Calculated properties

MgZn2Ga3 (Cmmm)
functional: HSE06
density of states within about 0.2 eV of the Fermi energy: 0.306 states/eV per atom

Rh2ZnIn (P4/mmm), +2% biaxial strain in the (110) plane
functional: HSE06
computed energy gap: 0.00 eV

Zr2PtS4Se2 (P3m1)
functional: rVV10
remark: doubtful: the gap is so narrow that the bands may be inverted
electron effective mass: 0.71 mₑ

SnGe (Imm2), +1.12% shear strain between [010] and [100]
functional: PBEsol
elastic strain energy: 0.266 meV atom⁻¹
shear stress: 0.266 GPa

FeTaTe3 (P21/m)
functional: r²SCAN
net magnetic moment μ: 0.46 μ_B/atom

CsYBiH (P3m1)
functional: PET-MAD-S 1.6 (machine-learned potential)
compression modulus: 18 GPa

Ca2PbWO6 (C2/m)
functional: r²SCAN
computed energy gap: 1.98 eV

Pt5Sn (P-62m)
functional: HSEsol
remark: without LO-TO splitting
top zone-centre optical mode: 182 cm^-1

IrCo7 (Fm-3m)
functional: HISS
net magnetic moment μ: 1.96 μ_B/atom

ZnC4H4SeS3 (P1)
functional: r²SCAN
crystallographic density D_x: 2.163 g/cm³
⟨d_NN⟩: 1.444 Å
unit-cell parameter a: 5.798 Å
b: 5.976 Å
c: 7.602 Å
mean nearest-neighbor distance d_NN(S): 1.680 Å

Sc3Cu2Zn3 (P-62m)
functional: r²SCAN
mean atomic volume: 17.1 Å3/atom

NiCuP2 (P-3m1)
functional: LDA
minimum optical phonon frequency ω_min at the Γ point (imaginary modes negative): 92.86 cm^-1

Pb3ZnSn2S6 (C2/m)
functional: PBEsol
compression modulus: 44 GPa

Sr2RuGa (R3m), +0.75% biaxial strain in the (0001) plane
functional: MS-PBEl
computed energy gap: 0.00 eV

In6GaAlP8 (R3m)
functional: PBEsol
computed direct gap E_g,dir: 0.618 eV

CaAg3Au2 (Imm2)
functional: HISS+SOC
density of states within about 0.4 eV of the Fermi energy: 0.287 states/eV per atom
E_mix (ref. CaAu5 and CaAg5, both F-43m): -56.42 meV atom⁻¹

Fr2KYCl6 (Fm-3m)
functional: PBEsol
mean atomic volume: 34.3 Å3/atom

W2Se5O (I4/mmm)
functional: HSE06
remark: doubtful: the cell and its end members may not have kept one structure
E_mix (ref. WO3 and WSe3, both Pm-3m): 67.89 meV atom⁻¹

KLaSeTe (R3m)
functional: PBEsol
electron effective mass: 0.58 mₑ

SnPb3STe3 (Pmm2)
functional: PBEsol
unit-cell parameter a: 4.424 Å
b: 8.855 Å
c: 6.416 Å
crystallographic density D_x: 7.631 g/cm³
⟨d_NN⟩: 2.975 Å
average distance from Te to its 6 nearest neighbors: 3.189 Å

Al2PAsO8 (Cmmm), using the Al2PSbO8 cell parameters
functional: PBEsol
computed direct gap E_g,dir: 0.827 eV

Ti2PdAl3 (R-3m)
functional: PBEsol
transverse wave speed c_T in a polycrystalline solid: 4.119 km s⁻¹
Debye temperature (elastic): 544.4 K

Al2BAs3 (P3m1), +0.5% strain applied along the [0001] axis
functional: N12
mean atomic volume: 19.4 Å3/atom

In2GaPSb2 (P-4m2), using the In2GaAsSb2 cell parameters
functional: HSE06
computed direct gap E_g,dir: 0.178 eV